formula, space group, case, functional, cleavage energy [J/m2]
BiSb3Se3Te3, Cm, "sheet, 2 layers", MACE-MPA-0+D3(BJ) (machine-learned potential), 0.45